Computed values

DFT-r2SCAN gives the (110) surface of ordered Cd0.125Zn0.875Se (space group F-43m) (remark: on the ZnSe side of (110), next to Se and Zn) an energy barrier for H2 dissociation from the molecularly adsorbed state (r²SCAN) of 1.33 eV, a H2 dissociation barrier starting from the gas-phase molecule at the r2SCAN level of 1.28 eV, a r²SCAN co-adsorption energy of adjacent H2 fragments of 1.23 eV and a r2SCAN TS energy for H2 dissociation relative to the gas-phase molecule and clean surface of 1.28 eV.
DFT-r2SCAN gives the (210) surface of PdSbY (space group Pnma) (remark: on (210), next to Pd) an energy barrier for H2 dissociation from the molecularly adsorbed state (r²SCAN) of 0.29 eV, a H2 dissociation barrier starting from the gas-phase molecule at the r2SCAN level of 0.08 eV and a r2SCAN TS energy for H2 dissociation relative to the gas-phase molecule and clean surface of 0.08 eV.